Calculated properties

- the reaction Ru(chd)(CO)2* → Ru(CO)2* + chd* on Ru(10-11), chd: 1,3-cyclohexadiene: harmonic transition-state theory on RPBE//rev-vdW-DF2 (remark: only an estimate, as no saddle converged) log10 of the forward rate constant in s⁻¹ (200 °C) 4.5, log10 of the forward rate constant in s⁻¹ (300 °C) 6.2, log10 of the forward rate constant in s⁻¹ (400 °C) 7.3, log10 of the backward rate constant in s⁻¹ (300 °C, per site at unit coverages) 5.9